DFT results

DFT-HSE06 predicts that Sc on C's site in 4H-SiC [P63mc] (4H polytype, hexagonal (h) C site, charge +3, 2 unpaired electrons, Sc relaxed off the site, like an interstitial beside a vacancy) (remark: from a small supercell, whose images affect the defect strongly) has a scandium–silicon separation (2nd–3rd closest Si atoms neighbouring Sc or its initial position) of 2.42 Å, a spring constant for stretching between scandium and each of the 2nd through 3rd closest silicon atoms adjacent to it or to its initial position of 11.3 eV/Å², a d(Sc–Si) for the 4th–5th nearest Si atoms among those neighbouring Sc or its original site of 2.46 Å, a Sc–Si stretching force constant for the 4th to 5th nearest Si among the neighbors of Sc and of its initial site of 8.8 eV/Å², a Sc–Si distance (6th nearest Si among the neighbors of Sc and of its original site) of 3.28 Å and a stretching constant k(Sc–Si) for the 6th nearest Si among atoms neighboring Sc or its starting site of -0.3 eV/Å².